Computed values

1. Cu2Cr3HfSe8 (R-3m): r²SCAN resistivity–mean free path product along the worst axis 45.2 ×10⁻¹⁶ Ω m², charge-current spin polarization Pj 30 %
2. ScTa2Ru3 (P4/mmm): r²SCAN resistivity–mean free path product along the worst axis 43.1 ×10⁻¹⁶ Ω m², charge-current spin polarization Pj 4 %
3. Ba3ZnSn3 (C2/m): r²SCAN resistivity–mean free path product along the worst axis 325 ×10⁻¹⁶ Ω m²
4. Y3RuPt2In2Sn (Amm2): r²SCAN resistivity–mean free path product along the worst axis 31.0 ×10⁻¹⁶ Ω m²
5. Sn6TeSe2S3 (C2/m): r2SCAN+rVV10 resistivity–mean free path product along the worst axis 480 ×10⁻¹⁶ Ω m²
6. La3Pt8Al (R3m): r²SCAN resistivity–mean free path product along the worst axis 23.3 ×10⁻¹⁶ Ω m²
7. ZrTiNi (Pnma): r²SCAN resistivity–mean free path product along the worst axis 22.1 ×10⁻¹⁶ Ω m²
8. ScHf4Al (C2/m): r²SCAN resistivity–mean free path product along the worst axis 27.4 ×10⁻¹⁶ Ω m²
9. Rb4AuO (Cmcm): r2SCAN+rVV10 resistivity–mean free path product along the worst axis 291 ×10⁻¹⁶ Ω m²
10. MgPd4Sn5 (C2/m): r²SCAN resistivity–mean free path product along the worst axis 18.1 ×10⁻¹⁶ Ω m²
11. MgZrZn17 (R3m): r²SCAN resistivity–mean free path product along the worst axis 23.9 ×10⁻¹⁶ Ω m²
12. LaZn2InAl (I-4m2): r²SCAN resistivity–mean free path product along the worst axis 29.9 ×10⁻¹⁶ Ω m²
13. Mg5IrAg4 (P4/mmm): r²SCAN resistivity–mean free path product along the worst axis 12.0 ×10⁻¹⁶ Ω m²
14. Mg3Rh5Si6 (Pmmn): r²SCAN resistivity–mean free path product along the worst axis 121 ×10⁻¹⁶ Ω m²
15. Pd6GaSb2 (P-62m): r²SCAN resistivity–mean free path product along the worst axis 29.4 ×10⁻¹⁶ Ω m²
16. YPdAl3 (P2_1/m): r²SCAN resistivity–mean free path product along the worst axis 32.0 ×10⁻¹⁶ Ω m²